{"compound": "ScSn3", "space_group": "Pm-3m", "method": "r2SCAN+rVV10", "formation enthalpy [eV atom⁻¹]": -0.26}
{"compound": "Sc₂ZrAg₂Cd", "space_group": "P4/mmm, #123", "method": "DFT (r2SCAN)", "calculated density [g/cm^3]": 6.82, "energy relative to the most stable decomposition products [meV/atom]": 63, "cohesive energy [eV atom⁻¹]": 3.62, "D(EF) [per eV per atom]": 0.66}
{"compound": "V₄AlGeC₂", "space_group": "P6̄m2, #187", "method": "DFT (r2SCAN)", "surface energy of the most stable facet and termination in the C-rich limit [J/m²]": 1.45, "work function Φ for the most stable facet and termination at the C-rich limit [eV]": 5.49}
{"compound": "Sr₆HfO₈", "space_group": "Fm3̄m, #225", "method": "r2SCAN0, of the electrons alone, at long wavelengths", "optical refractive index": 1.758, "birefringence δ": 0.000}
{"compound": "Y₃GaN (110)", "space_group": "Pm3̄m, #221", "method": "r2SCAN+rVV10", "γ_surf [J/m²]": 1.50}
{"compound": "TlV₄O₁₀", "space_group": "C2/m, #12", "system": "neutral Va_O defect", "method": "r2SCAN+U", "change in total supercell magnetisation on introducing a vacancy [μ_B]": 2}
{"compound": "Ba3Ho2O6", "space_group": "I4/mmm", "system": "F on O's site", "method": "the study of a defect in HSE06 (in r2SCAN's lattice)", "remark": "4f levels left out", "depth of the deepest CTL from the closest band edge (HSE06 hybrid functional) [eV]": 0.71, "dopant donor level below the CBM (HSE06) [eV]": 0.71}
{"compound": "TaWO₅ (100)", "space_group": "C2/c, #15", "method": "r2SCAN+U", "E_ads(H) on an anion [eV]": -0.06}
{"compound": "Hg₂CdSe₂S", "space_group": "P3m1, #156", "method": "r2SCAN+rVV10", "net magnetic moment μ [Bohr magnetons per atom]": 0.00}
{"compound": "Gd₁₂Ta₃PO₂₈", "space_group": "C2/m, #12", "method": "hybrid DFT (HSE06)", "calculated band gap Eg [eV]": 4.74}
{"compound": "CaMgGeO₄ olivine", "method": "hybrid DFT (HSE06)", "calculated band gap Eg [eV]": 5.58}
{"compound": "Y₇GaCr₈Te₈O₄₈ (112)", "space_group": "P1̄, #2", "method": "r2SCAN+U", "remark": "may be polar", "γ_surf [J/m²]": 1.27}
{"compound": "UCoAl", "space_group": "P6̄2m, #189", "method": "DFT (r2SCAN)", "cell volume per atom [A^3/atom]": 16.8}
{"compound": "Na₁₅Ba₁₂PdAs₁₆", "space_group": "Cm, #8", "method": "r2SCAN+rVV10", "shear modulus G [GPa]": 24, "E-modulus [GPa]": 59}
{"compound": "ordered In₁.₅Ga₀.₅O₃", "space_group": "Ia3̄, #206", "method": "evGW0 from r2SCAN", "lowest direct quasiparticle bandgap at the evGW₀ level [eV]": 3.37}
{"compound": "Cd₂MnTe₃", "space_group": "P3m1, #156", "method": "r2SCAN+rVV10", "shear modulus G [GPa]": 13, "E-modulus [GPa]": 35}